Calculated properties

Q: What does r2SCAN+D3(BJ) give for the (100) surface of alpha-V2O5 [Pmmn] (5.3 Å film)?
A: The ionization potential is 8.59 eV.

Q: What does r2SCAN+D3(BJ) give for a sheet of Hf5Se6Te4 [Cm] (1L)?
A: The ionization potential is 5.05 eV.

Q: What does HSE06 give for PdAg2F4 (010) [P21/c] (4.4 Å thick layer)?
A: The ionization potential is 7.85 eV.

Q: What does rVV10 give for a sheet of Mo2W3S6Se4 [Cm] (2-layer stack)?
A: The ionization potential is 5.33 eV.

Q: What does LDA give for Cu2MgCaP2 (11-20) [P-3m1] (7.9 Å thick layer)?
A: The ionization potential is 3.78 eV.

Q: What does HISS give for a sheet of LaH2Cl [R-3m] (1L)?
A: The ionization potential is 7.01 eV.

Q: What does vdW-DF2 give for a sheet of AsP [P21/m] (2-layer stack)?
A: The ionization potential is 5.55 eV.

Q: What does HSE06 give for a sheet of PbO [P63mc] (1 layer)?
A: The ionization potential is 5.20 eV.

Task: estimate the SCAN+rVV10 result for a sheet of RhTeBr.
Answer: ionization potential 6.06 eV

Task: estimate the r2SCAN result for strontium telluride (10-10) [P63/mmc] (8.0 Å thick layer).
Answer: ionization potential 5.38 eV

Q: What does LDA give for Zn4CdSeTe4 (11-20) [R3m] (8.6 Å thick layer)?
A: The ionization potential is 5.45 eV.

Task: estimate the r2SCAN+rVV10 result for a sheet of InSbGeTe4 [R3m] (1L) (remark: doubtful).
Answer: ionization potential 5.49 eV

Task: estimate the vdW-DF3-opt2 result for Si2CGe (010) [Cm] (10.0 Å thick layer).
Answer: ionization potential 4.90 eV

Q: What does r2SCAN give for the (010) surface of Ca3Cu2O5 [Immm] (7.6 Å film)?
A: The ionization potential is 4.10 eV.

Task: estimate the mBEEF result for K2FrAs (110) [Fm-3m] (5.9 Å thick layer).
Answer: ionization potential 2.05 eV

Q: What does HSE06 give for trigonal InNa3Cl6 (0001) [P-31c] (18.5 Å thick layer)?
A: The ionization potential is 9.21 eV.

Q: What does r2SCAN+D4 give for lanthanum disilicate (110) [C2/m] (17.0 Å thick layer)?
A: The ionization potential is 5.62 eV.

Task: estimate the TASK result for a sheet of Ca2SCl2 [R-3m] (2-layer stack).
Answer: ionization potential 7.55 eV

Task: estimate the r2SCAN result for Al3InP2Sb2 (11-20) [R3m] (8.4 Å thick layer).
Answer: ionization potential 5.37 eV

Task: estimate the HLE17 result for hafnium disulfide (001) [Fd-3m] (10.2 Å thick layer).
Answer: ionization potential 7.32 eV

Q: What does HISS+SOC give for silver selenide (010) [Pnma] (4.8 Å thick layer)?
A: The ionization potential is 6.47 eV.

Task: estimate the HSE06+D3 result for a sheet of Li2H6PtO6 [P-3] (1L).
Answer: ionization potential 5.92 eV

Q: What does r2SCAN give for Ag3LiCl4 (100) [I-42m] (11.6 Å thick layer)?
A: The ionization potential is 7.54 eV.

Task: estimate the HSE12 result for the point defect v_Br⁰ in a sheet of LuH2Br (supercell of 32 atoms).
Answer: ionization potential 4.50 eV

Q: What does PBEsol give for MnAg3F7 (010) [Cm] (3.5 Å thick layer)?
A: The ionization potential is 6.42 eV.

Task: estimate the SOGGA result for the (001) surface of Sc2TiO5 [Cmcm] (10.0 Å film).
Answer: ionization potential 7.30 eV

Task: estimate the HSE06 result for the (010) surface of MgCdSSe [Pm] (14.6 Å film).
Answer: ionization potential 6.64 eV

Task: estimate the rVV10 result for a sheet of gamma-palladium(II) chloride (2-layer stack).
Answer: ionization potential 6.52 eV

Task: estimate the r2SCAN result for a sheet of Ta2NiF12 [P-1] (2-layer stack).
Answer: ionization potential 8.57 eV

Q: What does r2SCAN+rVV10 give for the (010) surface of MgPb2S3 [Immm] (11.5 Å film)?
A: The ionization potential is 4.39 eV.

Task: estimate the PBEsol+D3(BJ) result for a sheet of Ga2TeSe [C2/m] (2-layer stack).
Answer: ionization potential 4.96 eV

Task: estimate the optB88-vdW result for the (110) surface of Cs2RbAsF6 [Fm-3m] (13.3 Å film).
Answer: ionization potential 5.42 eV